Calculated properties

r2SCAN meta-GGA predicts that SrFe2Al9 (space group P6/mmm) has a mean Bader charge (Sr) of 1.37 e, a mean Bader charge (Fe) of -5.03 e and a mean Bader charge (Al) of 0.97 e.
r2SCAN meta-GGA gives Cr2FeB2 (space group P4/mbm) a states at the Fermi level of 0.51 per eV per atom.
r2SCAN meta-GGA predicts that Y2TaB6 (space group P6/mmm) has a reflectance (450 nm) of 43 %, a reflectance (550 nm) of 47 %, a reflectance (633 nm) of 48 % and a reflectance (650 nm) of 48 %.
r2SCAN meta-GGA predicts that AgIn2Al (space group R3m) has a unscreened plasma energy of free electrons of 7.93 eV, a least unscreened plasma energy over polarisations of 5.88 eV, a lowest plasmon of 11.03 eV, a plasmonic quality −ε1/ε2 at 633 nm of 0.96, a sunlight absorbed by an opaque piece of 16 % and a daylight through a 10 nm film of 11 %.